Computed values

formula, symmetry, case, theory, E(ε) − E(0) [meV atom⁻¹], uniaxial stress σ (positive in tension) [GPa]
tetragonal GaBP2, P-4m2, +0.5% axial strain in the [001] direction, r2SCAN, 0.244, 1.032